Relaxed structures from a DFT study of O on N's site at the threading edge (a-type) dislocation in AlN (P63mc)

They can include metastable forms and reference structures, such as a clean host or a free molecule. Learned potentials proposed many of the starting structures, and made any amorphous part.

The defect in the dipole's cell (Al340N339O, net moment 1 μB), relaxed in r2SCAN:
680
Lattice="26.4386 0 -0.0002 1.6211 26.9622 -0.0001 0 0 9.9566" pbc="T T T"
N 9.007 9.053 1.821
N 22.248 16.19 1.832
N 23.65 18.905 1.827
O 19.806 22.081 1.816
N 22.144 0.114 1.901
N 18.88 0.179 1.903
N 25.449 0.218 1.899
N 2.34 0.396 1.897
N 15.55 0.389 1.899
N 5.662 0.577 1.898
N 12.234 0.586 1.899
N 8.951 0.667 1.9
N 20.544 2.806 1.896
N 23.772 2.8 1.896
N 0.605 2.901 1.897
N 17.299 2.904 1.899
N 3.923 3.074 1.898
N 13.991 3.096 1.899
N 7.284 3.29 1.9
N 10.635 3.31 1.902
N 18.996 5.518 1.894
N 22.171 5.463 1.891
N 25.354 5.49 1.893
N 2.14 5.61 1.897
N 15.79 5.651 1.899
N 5.434 5.826 1.904
N 12.502 5.88 1.907
N 8.991 6.242 1.932
N 20.664 8.184 1.883
N 23.725 8.159 1.883
N 26.781 8.236 1.883
N 17.628 8.301 1.885
N 3.349 8.419 1.88
N 14.649 8.495 1.881
N 6.236 8.709 1.858
N 11.785 8.774 1.856
N 22.211 10.869 1.874
N 25.199 10.898 1.873
N 19.236 10.974 1.877
N 1.712 11.072 1.876
N 16.308 11.182 1.88
N 4.616 11.33 1.872
N 13.404 11.403 1.872
N 7.507 11.598 1.858
N 10.503 11.623 1.858
N 20.752 13.621 1.866
N 23.705 13.553 1.861
N 26.63 13.719 1.87
N 17.86 13.883 1.88
N 3.091 13.98 1.875
N 14.937 14.073 1.877
N 6.013 14.208 1.871
N 12.004 14.248 1.871
N 9.006 14.298 1.869
N 25.137 16.334 1.856
N 1.569 16.636 1.875
N 19.416 16.591 1.883
N 4.503 16.848 1.876
N 16.473 16.756 1.878
N 13.517 16.904 1.877
N 7.495 16.964 1.876
N 10.514 16.981 1.876
N 21.092 19.302 1.902
N 26.403 19.278 1.869
N 18.095 19.428 1.875
N 2.904 19.482 1.877
N 5.926 19.61 1.88
N 12.054 19.647 1.882
N 15.097 19.557 1.882
N 8.988 19.666 1.882
N 24.08 21.742 1.905
N 27.397 22.014 1.894
N 4.182 22.19 1.89
N 16.823 22.163 1.894
N 7.369 22.297 1.889
N 10.533 22.328 1.889
N 13.682 22.28 1.89
N 22.088 24.356 1.909
N 25.482 24.482 1.904
N 2.395 24.69 1.896
N 18.706 24.661 1.9
N 5.69 24.862 1.894
N 15.41 24.853 1.896
N 8.941 24.962 1.894
N 12.169 24.96 1.895
Al 22.245 17.907 2.439
Al 20.306 23.724 2.441
Al 22.153 1.933 2.474
Al 18.908 1.997 2.475
Al 25.426 2.02 2.475
Al 2.297 2.187 2.477
Al 15.606 2.187 2.476
Al 5.633 2.378 2.477
Al 12.278 2.391 2.476
Al 8.96 2.48 2.476
Al 20.572 4.609 2.477
Al 23.766 4.602 2.477
Al 0.551 4.695 2.478
Al 17.366 4.707 2.478
Al 3.824 4.86 2.481
Al 14.103 4.889 2.48
Al 7.173 5.074 2.505
Al 10.737 5.107 2.496
Al 19.108 7.317 2.481
Al 22.187 7.26 2.479
Al 25.277 7.287 2.48
Al 1.913 7.401 2.483
Al 16.063 7.448 2.483
Al 4.921 7.593 2.485
Al 13.084 7.645 2.485
Al 7.766 7.903 2.489
Al 10.278 7.949 2.496
Al 23.713 9.95 2.477
Al 20.695 9.977 2.478
Al 26.724 10.029 2.479
Al 17.71 10.101 2.48
Al 3.247 10.216 2.478
Al 14.777 10.299 2.478
Al 6.151 10.488 2.474
Al 11.879 10.546 2.475
Al 9.012 10.751 2.473
Al 22.212 12.648 2.473
Al 25.207 12.677 2.474
Al 19.24 12.763 2.477
Al 1.713 12.863 2.476
Al 16.337 12.989 2.476
Al 4.619 13.119 2.475
Al 13.418 13.19 2.476
Al 7.53 13.349 2.478
Al 10.494 13.372 2.478
Al 23.723 15.31 2.468
Al 20.737 15.392 2.472
Al 26.649 15.499 2.473
Al 17.886 15.694 2.474
Al 3.098 15.774 2.475
Al 14.952 15.865 2.476
Al 6.027 15.982 2.478
Al 11.997 16.021 2.478
Al 9.009 16.067 2.478
Al 25.115 18.094 2.464
Al 1.498 18.431 2.475
Al 19.542 18.424 2.465
Al 16.556 18.545 2.474
Al 4.449 18.632 2.476
Al 7.47 18.744 2.476
Al 13.551 18.687 2.476
Al 10.516 18.76 2.477
Al 22.765 20.413 2.459
Al 25.871 21.008 2.46
Al 18.329 21.187 2.45
Al 2.631 21.251 2.468
Al 15.215 21.34 2.472
Al 5.806 21.39 2.472
Al 12.093 21.432 2.475
Al 8.959 21.45 2.474
Al 23.846 23.545 2.469
Al 27.221 23.791 2.47
Al 16.998 23.945 2.47
Al 4.085 23.972 2.472
Al 7.336 24.085 2.473
Al 10.551 24.118 2.474
Al 13.76 24.069 2.473
Al 22.123 26.223 2.47
Al 25.44 26.292 2.473
Al 2.336 26.479 2.474
Al 18.788 26.453 2.469
Al 15.47 26.647 2.474
Al 5.656 26.653 2.474
Al 8.942 26.761 2.474
Al 12.195 26.76 2.474
N 7.733 7.82 4.343
N 10.307 7.847 4.345
N 9.015 10.721 4.33
N 23.734 15.28 4.342
N 22.243 17.845 4.303
N 25.106 18.081 4.332
N 18.395 21.192 4.348
N 18.905 2.017 4.387
N 22.154 1.953 4.386
N 25.428 2.046 4.385
N 2.299 2.217 4.386
N 15.606 2.211 4.387
N 5.639 2.406 4.391
N 12.277 2.414 4.392
N 8.962 2.502 4.392
N 20.573 4.619 4.381
N 23.767 4.615 4.381
N 0.549 4.713 4.382
N 17.369 4.719 4.384
N 3.822 4.883 4.386
N 14.109 4.906 4.388
N 7.197 5.112 4.393
N 10.73 5.132 4.395
N 19.113 7.312 4.373
N 22.188 7.259 4.373
N 25.274 7.287 4.372
N 1.901 7.395 4.37
N 16.078 7.435 4.371
N 4.893 7.571 4.364
N 13.118 7.616 4.365
N 23.715 9.94 4.366
N 20.692 9.964 4.367
N 26.731 10.015 4.366
N 17.703 10.081 4.368
N 3.255 10.197 4.366
N 14.773 10.275 4.368
N 6.157 10.46 4.356
N 11.877 10.515 4.355
N 22.21 12.63 4.359
N 19.223 12.736 4.363
N 25.221 12.658 4.358
N 1.73 12.843 4.363
N 16.322 12.963 4.368
N 4.636 13.097 4.363
N 13.406 13.168 4.364
N 7.541 13.329 4.353
N 10.489 13.352 4.353
N 20.717 15.354 4.35
N 26.662 15.482 4.356
N 17.869 15.664 4.366
N 3.111 15.754 4.365
N 14.941 15.847 4.368
N 6.038 15.967 4.363
N 11.99 16.007 4.364
N 9.01 16.056 4.362
N 1.491 18.412 4.364
N 19.517 18.372 4.363
N 16.559 18.536 4.37
N 4.448 18.623 4.369
N 7.47 18.74 4.37
N 13.552 18.68 4.371
N 10.516 18.757 4.37
N 22.68 20.517 4.377
N 25.84 21.021 4.388
N 2.618 21.258 4.383
N 15.236 21.342 4.378
N 5.802 21.399 4.379
N 12.1 21.437 4.378
N 8.959 21.457 4.378
N 23.832 23.581 4.396
N 20.342 23.706 4.351
N 27.214 23.818 4.387
N 4.083 23.995 4.384
N 17.016 23.957 4.389
N 7.338 24.104 4.383
N 10.555 24.133 4.383
N 13.768 24.082 4.384
N 22.121 26.243 4.393
N 25.44 26.321 4.39
N 2.337 26.51 4.386
N 18.793 26.477 4.385
N 5.66 26.682 4.387
N 15.473 26.669 4.388
N 8.945 26.783 4.387
N 12.198 26.779 4.387
Al 5.424 5.837 4.942
Al 12.518 5.888 4.939
Al 8.998 6.3 4.863
Al 9.009 8.994 4.943
Al 23.594 18.891 4.942
Al 22.152 0.145 4.962
Al 18.88 0.213 4.964
Al 25.454 0.249 4.963
Al 2.343 0.426 4.964
Al 15.547 0.42 4.966
Al 5.665 0.602 4.963
Al 12.233 0.608 4.963
Al 8.952 0.686 4.962
Al 20.545 2.826 4.963
Al 23.776 2.823 4.962
Al 0.608 2.928 4.962
Al 17.298 2.929 4.962
Al 3.924 3.102 4.96
Al 13.991 3.121 4.961
Al 7.285 3.319 4.954
Al 10.635 3.333 4.955
Al 19.001 5.527 4.962
Al 22.173 5.474 4.963
Al 25.353 5.504 4.961
Al 2.132 5.624 4.958
Al 15.801 5.661 4.957
Al 20.664 8.181 4.965
Al 23.725 8.159 4.965
Al 26.78 8.233 4.965
Al 17.631 8.292 4.966
Al 3.345 8.408 4.965
Al 14.657 8.477 4.965
Al 6.24 8.677 4.956
Al 11.781 8.736 4.957
Al 22.209 10.858 4.967
Al 25.206 10.888 4.967
Al 19.228 10.957 4.967
Al 1.722 11.056 4.965
Al 16.299 11.161 4.965
Al 4.63 11.308 4.963
Al 13.394 11.378 4.964
Al 7.521 11.569 4.962
Al 10.494 11.594 4.962
Al 23.711 13.535 4.966
Al 20.741 13.599 4.967
Al 26.642 13.704 4.964
Al 17.846 13.856 4.963
Al 3.108 13.959 4.964
Al 14.924 14.05 4.966
Al 6.029 14.188 4.965
Al 11.993 14.228 4.966
Al 9.008 14.282 4.964
Al 22.246 16.162 4.961
Al 25.135 16.323 4.961
Al 19.406 16.543 4.96
Al 1.576 16.615 4.964
Al 16.468 16.731 4.968
Al 4.511 16.831 4.967
Al 13.51 16.887 4.969
Al 7.498 16.953 4.967
Al 10.512 16.97 4.967
Al 21.115 19.124 4.991
Al 26.37 19.253 4.969
Al 18.114 19.39 4.979
Al 2.887 19.468 4.971
Al 15.102 19.542 4.972
Al 5.92 19.605 4.969
Al 12.055 19.641 4.969
Al 8.986 19.664 4.968
Al 24.058 21.75 4.957
Al 27.381 22.024 4.964
Al 4.175 22.201 4.966
Al 16.834 22.165 4.972
Al 7.367 22.307 4.966
Al 10.535 22.335 4.967
Al 13.69 22.283 4.969
Al 22.122 24.41 4.965
Al 25.487 24.512 4.965
Al 2.394 24.717 4.965
Al 18.699 24.703 4.977
Al 5.69 24.883 4.965
Al 15.411 24.871 4.969
Al 8.943 24.979 4.965
Al 12.17 24.975 4.965
Al 19.844 22.093 5.102
N 6.236 8.709 6.836
N 11.784 8.774 6.834
N 9.006 9.053 6.8
N 7.507 11.598 6.836
N 10.502 11.623 6.836
N 20.752 13.62 6.844
N 23.706 13.552 6.84
N 26.629 13.721 6.848
N 6.013 14.208 6.849
N 12.003 14.248 6.85
N 9.006 14.298 6.847
N 22.25 16.189 6.818
N 25.135 16.339 6.834
N 23.642 18.913 6.794
N 26.401 19.279 6.85
N 22.147 0.121 6.879
N 18.882 0.186 6.881
N 25.45 0.22 6.877
N 2.341 0.396 6.875
N 15.553 0.39 6.878
N 5.662 0.577 6.876
N 12.236 0.584 6.878
N 8.952 0.666 6.878
N 20.545 2.808 6.874
N 23.773 2.802 6.874
N 0.606 2.901 6.875
N 17.299 2.905 6.877
N 3.923 3.074 6.876
N 13.991 3.096 6.878
N 7.284 3.29 6.879
N 10.636 3.309 6.88
N 18.996 5.518 6.872
N 22.171 5.463 6.87
N 25.355 5.491 6.871
N 2.14 5.61 6.875
N 15.79 5.652 6.878
N 5.434 5.826 6.883
N 12.502 5.88 6.885
N 8.991 6.241 6.91
N 20.664 8.184 6.862
N 23.725 8.16 6.861
N 26.781 8.237 6.861
N 17.627 8.301 6.863
N 3.349 8.42 6.858
N 14.649 8.494 6.859
N 22.211 10.868 6.852
N 25.199 10.898 6.852
N 19.235 10.973 6.855
N 1.711 11.072 6.854
N 16.307 11.181 6.858
N 4.616 11.33 6.85
N 13.403 11.402 6.85
N 17.858 13.879 6.858
N 3.091 13.981 6.854
N 14.936 14.071 6.855
N 1.569 16.637 6.853
N 19.408 16.576 6.855
N 4.503 16.848 6.854
N 16.469 16.751 6.856
N 13.515 16.903 6.856
N 7.495 16.964 6.854
N 10.514 16.981 6.854
N 21.08 19.232 6.858
N 18.088 19.414 6.854
N 2.903 19.482 6.856
N 5.925 19.61 6.859
N 12.053 19.647 6.86
N 15.094 19.555 6.86
N 8.988 19.666 6.86
N 24.084 21.752 6.869
N 19.945 21.991 6.871
N 27.397 22.015 6.867
N 4.182 22.19 6.867
N 16.833 22.151 6.861
N 7.369 22.297 6.867
N 10.534 22.328 6.867
N 13.685 22.278 6.866
N 22.105 24.38 6.891
N 25.485 24.485 6.882
N 2.396 24.691 6.874
N 18.719 24.666 6.884
N 15.415 24.849 6.875
N 5.69 24.862 6.872
N 8.942 24.962 6.873
N 12.171 24.959 6.873
Al 23.725 15.309 7.449
Al 22.25 17.904 7.444
Al 25.107 18.101 7.444
Al 22.76 20.438 7.436
Al 25.871 21.013 7.438
Al 2.631 21.251 7.445
Al 5.806 21.391 7.45
Al 23.846 23.551 7.449
Al 27.222 23.792 7.448
Al 17.012 23.933 7.447
Al 4.085 23.972 7.45
Al 22.154 1.937 7.453
Al 18.908 1.999 7.454
Al 25.426 2.021 7.454
Al 2.297 2.188 7.455
Al 15.607 2.187 7.455
Al 5.633 2.377 7.455
Al 12.279 2.39 7.455
Al 8.961 2.479 7.455
Al 20.572 4.61 7.455
Al 23.767 4.603 7.455
Al 0.552 4.696 7.457
Al 17.366 4.708 7.456
Al 3.824 4.86 7.46
Al 14.103 4.889 7.459
Al 7.173 5.074 7.483
Al 10.737 5.106 7.475
Al 19.108 7.318 7.459
Al 22.187 7.261 7.457
Al 25.277 7.288 7.458
Al 1.913 7.401 7.461
Al 16.063 7.448 7.461
Al 4.921 7.593 7.464
Al 13.084 7.645 7.463
Al 7.766 7.903 7.467
Al 10.278 7.949 7.474
Al 23.713 9.95 7.456
Al 20.695 9.977 7.457
Al 26.724 10.029 7.457
Al 17.71 10.101 7.458
Al 3.247 10.217 7.456
Al 14.777 10.298 7.456
Al 6.151 10.488 7.452
Al 11.879 10.546 7.454
Al 9.011 10.751 7.451
Al 22.212 12.647 7.453
Al 25.208 12.677 7.453
Al 19.24 12.762 7.456
Al 1.712 12.864 7.454
Al 16.335 12.987 7.455
Al 4.619 13.119 7.453
Al 13.417 13.189 7.454
Al 7.53 13.349 7.456
Al 10.494 13.372 7.456
Al 20.735 15.39 7.453
Al 26.647 15.501 7.451
Al 17.881 15.688 7.456
Al 3.097 15.774 7.454
Al 14.949 15.864 7.455
Al 6.027 15.982 7.456
Al 11.996 16.021 7.456
Al 9.008 16.067 7.456
Al 1.496 18.431 7.454
Al 19.525 18.404 7.462
Al 16.552 18.542 7.456
Al 4.449 18.632 7.455
Al 7.47 18.744 7.455
Al 13.55 18.687 7.455
Al 10.515 18.76 7.455
Al 18.371 21.182 7.455
Al 15.223 21.339 7.45
Al 12.095 21.432 7.452
Al 8.959 21.45 7.452
Al 20.339 23.674 7.472
Al 7.337 24.085 7.451
Al 10.552 24.118 7.452
Al 13.763 24.067 7.451
Al 22.126 26.227 7.45
Al 25.441 26.295 7.451
Al 18.793 26.45 7.456
Al 2.336 26.479 7.452
Al 15.473 26.644 7.452
Al 5.657 26.653 7.452
Al 8.942 26.761 7.452
Al 12.196 26.759 7.452
N 1.901 7.396 9.348
N 16.078 7.435 9.35
N 4.892 7.571 9.342
N 13.118 7.616 9.343
N 7.733 7.821 9.322
N 10.306 7.847 9.323
N 23.715 9.941 9.344
N 20.692 9.964 9.345
N 26.73 10.017 9.344
N 17.703 10.081 9.347
N 3.254 10.197 9.344
N 14.773 10.274 9.346
N 6.157 10.46 9.334
N 11.877 10.514 9.333
N 9.014 10.721 9.308
N 22.209 12.632 9.337
N 19.224 12.737 9.341
N 25.217 12.663 9.337
N 1.729 12.843 9.341
N 16.322 12.962 9.347
N 4.635 13.097 9.341
N 13.405 13.166 9.342
N 7.541 13.329 9.331
N 10.489 13.351 9.331
N 23.723 15.295 9.322
N 20.713 15.359 9.329
N 26.66 15.481 9.334
N 17.867 15.661 9.348
N 3.11 15.753 9.343
N 14.937 15.844 9.346
N 6.037 15.967 9.341
N 11.989 16.006 9.342
N 9.009 16.055 9.34
N 22.195 17.893 9.305
N 25.101 18.079 9.311
N 1.491 18.412 9.343
N 19.493 18.361 9.349
N 4.448 18.623 9.347
N 7.469 18.739 9.348
N 13.544 18.679 9.35
N 10.513 18.756 9.349
N 22.817 20.514 9.33
N 18.904 2.013 9.367
N 22.154 1.952 9.366
N 25.429 2.046 9.364
N 2.3 2.218 9.364
N 15.608 2.207 9.366
N 5.639 2.406 9.369
N 12.277 2.415 9.37
N 8.962 2.503 9.37
N 20.572 4.618 9.36
N 23.766 4.615 9.359
N 0.549 4.713 9.36
N 17.369 4.718 9.362
N 3.821 4.883 9.365
N 14.109 4.905 9.366
N 7.197 5.112 9.372
N 10.73 5.132 9.373
N 19.113 7.311 9.351
N 22.188 7.259 9.351
N 25.274 7.287 9.35
N 16.539 18.529 9.351
N 25.876 21.03 9.366
N 18.292 21.191 9.361
N 2.627 21.26 9.361
N 15.21 21.345 9.358
N 5.804 21.399 9.357
N 12.092 21.437 9.356
N 8.957 21.457 9.356
N 23.845 23.581 9.379
N 20.345 23.677 9.401
N 27.22 23.821 9.366
N 4.085 23.996 9.363
N 17.005 23.959 9.366
N 7.338 24.104 9.361
N 10.554 24.134 9.361
N 13.763 24.084 9.363
N 22.121 26.237 9.375
N 25.442 26.323 9.368
N 2.339 26.512 9.365
N 18.794 26.461 9.37
N 5.661 26.682 9.365
N 15.471 26.67 9.366
N 8.945 26.784 9.365
N 12.196 26.781 9.365
Al 8.999 6.3 9.841
Al 22.151 0.142 9.939
Al 18.878 0.205 9.94
Al 25.455 0.25 9.941
Al 2.344 0.428 9.942
Al 15.55 0.412 9.942
Al 5.665 0.603 9.941
Al 12.233 0.608 9.941
Al 8.951 0.686 9.94
Al 20.544 2.824 9.941
Al 23.776 2.822 9.94
Al 0.608 2.928 9.94
Al 17.298 2.926 9.94
Al 3.924 3.102 9.939
Al 13.992 3.119 9.938
Al 7.285 3.32 9.933
Al 10.635 3.334 9.933
Al 19.001 5.527 9.94
Al 22.172 5.473 9.941
Al 25.353 5.504 9.94
Al 2.132 5.624 9.936
Al 15.801 5.661 9.935
Al 5.424 5.837 9.92
Al 12.518 5.887 9.917
Al 20.665 8.181 9.944
Al 23.725 8.16 9.943
Al 26.779 8.234 9.943
Al 17.631 8.292 9.944
Al 3.345 8.408 9.944
Al 14.657 8.477 9.943
Al 6.24 8.677 9.935
Al 11.781 8.735 9.935
Al 9.009 8.994 9.921
Al 22.209 10.861 9.945
Al 25.204 10.891 9.945
Al 19.228 10.958 9.945
Al 1.722 11.057 9.944
Al 16.299 11.16 9.943
Al 4.63 11.308 9.941
Al 13.393 11.378 9.943
Al 7.521 11.569 9.94
Al 10.494 11.594 9.941
Al 23.707 13.545 9.943
Al 20.741 13.604 9.944
Al 26.642 13.705 9.943
Al 17.846 13.857 9.942
Al 3.107 13.959 9.942
Al 14.924 14.048 9.944
Al 6.028 14.187 9.943
Al 11.992 14.227 9.944
Al 9.008 14.282 9.942
Al 22.232 16.193 9.931
Al 25.133 16.325 9.939
Al 1.575 16.615 9.942
Al 19.406 16.557 9.937
Al 16.465 16.73 9.945
Al 4.51 16.831 9.946
Al 13.508 16.887 9.946
Al 7.498 16.953 9.945
Al 10.511 16.969 9.945
Al 23.586 18.894 9.922
Al 21.074 19.301 9.927
Al 26.369 19.255 9.944
Al 18.096 19.393 9.942
Al 2.888 19.469 9.948
Al 15.092 19.545 9.947
Al 5.919 19.605 9.947
Al 12.05 19.642 9.947
Al 8.984 19.664 9.946
Al 24.104 21.745 9.932
Al 19.944 21.894 9.939
Al 27.397 22.027 9.944
Al 4.179 22.202 9.945
Al 16.809 22.17 9.948
Al 7.367 22.307 9.945
Al 10.531 22.335 9.945
Al 13.678 22.285 9.946
Al 22.118 24.396 9.938
Al 25.49 24.513 9.941
Al 2.396 24.719 9.944
Al 18.71 24.665 9.943
Al 5.691 24.884 9.943
Al 15.409 24.873 9.942
Al 8.942 24.98 9.943
Al 12.168 24.977 9.943
